| crystal | symmetry | case | functional | remark | result |
|---|---|---|---|---|---|
| TaTiPN | I-4m2 | - | SevenNet-0 (machine-learned potential) | - | highest Γ-point phonon frequency of the simulation cell 537.4 cm⁻¹ |
| VNbO<sub>5</sub> | Pmc2<sub>1</sub> | - | MACE-MPA-0+D3(BJ) (machine-learned potential) | doubtful: it relaxed to a cell whose proportions differ from the given one's by over 8% | highest Γ-point phonon frequency of the simulation cell 929.4 cm⁻¹ |
| HfZrTi<sub>2</sub>O<sub>8</sub> | I-4 | - | PBEsol | - | highest Γ-point phonon frequency of the simulation cell 766.7 cm⁻¹ |
| MgCdGe<sub>2</sub>P<sub>4</sub> | I-4 | - | r²SCAN | - | highest Γ-point phonon frequency of the simulation cell 385.0 cm⁻¹; CdGeP<sub>2</sub>–MgGeP<sub>2</sub> mixing energy (I-42d endmembers as reference) -2.048 meV atom⁻¹ |
| ordered CdTe<sub>0.75</sub>S<sub>0.25</sub> | P-43m | - | PBE | - | highest Γ-point phonon frequency of the simulation cell 226.7 cm⁻¹ |
| YInAl<sub>2</sub>O<sub>6</sub> | R32 | - | SevenNet-l3i5 (machine-learned potential) | - | highest Γ-point phonon frequency of the simulation cell 729.0 cm⁻¹ |
| AlGaSeS | - | sheet | r²SCAN | - | highest Γ-point phonon frequency of the simulation cell 441.9 cm⁻¹; E<sub>mix</sub> (reference: Ga<sub>2</sub>SeS and Al<sub>2</sub>SeS sheets of the same type) -34.71 meV atom⁻¹ |
| Ni<sub>8</sub>As<sub>6</sub>BiSb | Fmm2 | - | SevenNet-l3i5 (machine-learned potential) | - | highest Γ-point phonon frequency of the simulation cell 280.9 cm⁻¹; Ni<sub>4</sub>As<sub>3</sub>Bi–Ni<sub>4</sub>As<sub>3</sub>Sb mixing energy (Pmm2 endmembers as reference) -0.954 meV atom⁻¹ |
| NaLi3H4 | Pm-3m | - | r²SCAN | - | highest Γ-point phonon frequency of the simulation cell 1155 cm⁻¹; NaH–LiH mixing energy (Fm-3m endmembers as reference) 51.60 meV atom⁻¹ |
| GaBNP | P3m1 | - | PBE | - | highest Γ-point phonon frequency of the simulation cell 857.8 cm⁻¹ |
| rock salt SrSe | Fm-3m | - | PBEsol | - | highest Γ-point phonon frequency of the simulation cell 149.1 cm⁻¹ |
| ZnHgSTe | R3m | - | Stillinger-Weber (force field) | - | highest Γ-point phonon frequency of the simulation cell 400.0 cm⁻¹ |
| MgVPO<sub>6</sub> | Cm | - | LDA | - | highest Γ-point phonon frequency of the simulation cell 1178 cm⁻¹ |
| AgLiH<sub>4</sub>N<sub>2</sub> | Fdd2 | - | PET-MAD-S 1.6 (machine-learned potential) | doubtful: it relaxed to a cell whose proportions differ from the given one's by over 8% | highest Γ-point phonon frequency of the simulation cell 3493 cm⁻¹ |
| ordered KI<sub>0.25</sub>Cl<sub>0.75</sub> | Pm-3m | - | PBE+SOC | - | highest Γ-point phonon frequency of the simulation cell 169.4 cm⁻¹; KI–KCl mixing energy (Fm-3m endmembers as reference) 43.57 meV atom⁻¹ |
| Li<sub>2</sub>ZnSiGeO<sub>6</sub> | P2 | - | rigid-ion Morse (force field) | - | highest Γ-point phonon frequency of the simulation cell 1036 cm⁻¹; Li<sub>2</sub>ZnGe<sub>2</sub>O<sub>6</sub>–Li<sub>2</sub>ZnSi<sub>2</sub>O<sub>6</sub> mixing energy (P2 endmembers as reference) 4.778 meV atom⁻¹ |
| Ba<sub>2</sub>SrCaZr<sub>4</sub>O<sub>12</sub> | I4/mmm | - | rigid-ion Morse (force field) | - | highest Γ-point phonon frequency of the simulation cell 967.7 cm⁻¹ |
| CdInGaSe4 | P222 | - | WC | - | highest Γ-point phonon frequency of the simulation cell 255.4 cm⁻¹; CdIn<sub>2</sub>Se<sub>4</sub>–CdGa<sub>2</sub>Se<sub>4</sub> mixing energy (P-42m endmembers as reference) -0.993 meV atom⁻¹ |
| Ni3Sn-type LaAl<sub>3</sub> | P6<sub>3</sub>/mmc | - | SevenNet-l3i5 (machine-learned potential) | - | highest Γ-point phonon frequency of the simulation cell 275.5 cm⁻¹ |
| HgPb<sub>2</sub>SnS<sub>4</sub> | P2/m | - | SevenNet-0 (machine-learned potential) | - | highest Γ-point phonon frequency of the simulation cell 230.2 cm⁻¹ |
| Si | - | - | Tersoff (force field) | - | highest Γ-point phonon frequency of the simulation cell 536.0 cm⁻¹ |
| Ca<sub>3</sub>Ag<sub>3</sub>AsP<sub>2</sub> | P-62m | - | r²SCAN | - | highest Γ-point phonon frequency of the simulation cell 267.6 cm⁻¹; CaAgP–CaAgAs mixing energy (P-62m endmembers as reference) -0.584 meV atom⁻¹ |
| Na3SbSe3S | R3m | - | r²SCAN | - | highest Γ-point phonon frequency of the simulation cell 375.4 cm⁻¹; Na<sub>3</sub>SbS<sub>4</sub>–Na<sub>3</sub>SbSe<sub>4</sub> mixing energy (I-43m endmembers as reference) -2.621 meV atom⁻¹ |
| Nowotny–Juza LiMgAs | - | - | PBEsol | - | highest Γ-point phonon frequency of the simulation cell 406.8 cm⁻¹ |